## Hf2ZrSnO8 in P-42m
HSE06 hybrid DFT results
conduction-band effective mass: 1.15 m₀

## HgAg2GeTe4(100) in No. 121, thickness t = 9.5 Å
r2SCAN meta-GGA results
computed band gap: 0.41 eV

## Bi3SrBa3LiO12 in No. 166
r2SCAN meta-GGA results
ΔHf: -2.02 eV atom⁻¹

## Pt5Ni3Si8Ge8 in No. 139
MACE-MPA-0 (machine-learned potential) results
G_Hill: 30.22 GPa
VRH-averaged elastic modulus E: 84.36 GPa
maximum zone-centre vibrational frequency of the computational cell: 377.2 cm⁻¹
alloy formation enthalpy from the P4/mmm parent compounds NiSiGe and PtSiGe: 2.082 meV/atom
Poisson's ratio (Voigt–Reuss–Hill average): 0.396
longitudinal sound velocity vl (polycrystalline): 4.635 km s⁻¹

## BaFeO6I in P312, (11-20) surface, 7.9 Å film
HSE06 hybrid DFT results
remark: not the ground state
net magnetization: 0.41 μB per atom

## MoZn3 in Pm-3m
r2SCAN meta-GGA results
volume: 14.0 A^3/atom

## AlZnFe2 in No. 123, neutral zinc-site vacancy, 32-atom supercell
r2SCAN meta-GGA results
remark: doubtful
total spin moment per cell: 38.36 Bohr magnetons

## silver astatide(110) in No. 216, thickness t = 14.1 Å
r2SCAN meta-GGA results
remark: doubtful: the cells may differ in a second way, such as a distortion that only some of them made, so their differences needn't come from the stated change
computed minimum vertical band gap: 1.272 eV

## TaCu5, (101) film, about 10 Å thick ({301} on the underlying tetragonal axes)
r2SCAN meta-GGA results
vacuum work function: 4.50 eV

## Ag2Pd9Fe in No. 123
r2SCAN meta-GGA results
a: 3.940 Å
c-axis lattice parameter: 11.67 Å

## CrAgTe2(11-20) in No. 166, thickness t = 5.9 Å
DFT (PBEsol) results
surface energy γ: 0.52 J m-2

## InHgTlCl6 in No. 149
LAK results
remark: doubtful: it includes the strain energy of another functional's geometry
ΔHf: -1.23 eV atom⁻¹

## ordered TiW0.5Mo0.5C2(11-20) in No. 160, thickness t = 6.1 Å
DFT-LDA results
remark: doubtful: it includes the strain energy of another functional's geometry
surface energy γ: 3.41 J m-2

## Ga6Au3Sr2(10-10) in No. 189, thickness t = 6.8 Å
r2SCAN meta-GGA results
average nearest-neighbour interatomic distance: 2.675 Å
extent of the slab's atomic coordinates along the surface normal: 4.622 Å
shortest interatomic distance d_min: 2.448 Å

## GaIrFeTi in No. 216
MACE-MPA-0 (machine-learned potential) results
volume: 13.6 A^3/atom

## Zn2AuTi, (110) surface slab, approx. thickness 9 Å, Ag instead of the outermost Zn
HSEsol results
computed band gap: 0.00 eV

## In3PAs2(100) in No. 44, thickness t = 8.5 Å
HSE06 hybrid DFT results
ionization potential: 5.40 eV

## Sn5Cu2AgAu4 in No. 156, neutral tin-site vacancy (site 2 of 5), 36-atom supercell, referenced to the pure elements
DFT (PBEsol) results
remark: doubtful
energy of formation: 1.36 eV

## Sr3SeTe2(001) in No. 71, thickness t = 13.8 Å
r2SCAN meta-GGA results
computed minimum vertical band gap: 1.970 eV

## NiCo3Si4 in No. 123, iron atom occupying a cobalt lattice site (site 3 of 3), 1 in every 12 substituted
DFT (PBEsol) results
a: 3.900 Å
c-axis lattice parameter: 5.596 Å
⟨dNN⟩ (dopant site, 8-fold coordination): 2.407 Å
volumetric strain based on volume per atom: 0.086 %

## ordered In0.125Al0.875As0.875Sb0.125 in No. 8, tin atom occupying an arsenic lattice site (site 1 of 7), 1 in every 21 substituted
HSE06 hybrid DFT results
remark: doubtful: it includes the strain energy of another functional's geometry
substitutional energy: 2.83 eV

## RuSc6P2 in No. 157, zirconium atom occupying a scandium lattice site (11-fold site), 1 in every 18 substituted
HSE06 hybrid DFT results
density of electronic states g(E) within roughly 0.4 eV on either side of the Fermi level: 0.564 states/eV per atom

## cadmium titanate in No. 26, neutral titanium-site vacancy, 40-atom supercell
DSH results
computed HOMO-LUMO gap: 1.059 eV
total spin moment per cell: 4 Bohr magnetons
largest local magnetic moment (spin contribution): 0.853 Bohr magnetons

## AlCrF6(11-20) in No. 148, thickness t = 9.9 Å
HSE06 hybrid DFT results
average nearest-neighbour interatomic distance: 1.779 Å
extent of the slab's atomic coordinates along the surface normal: 10.51 Å
shortest interatomic distance d_min: 1.644 Å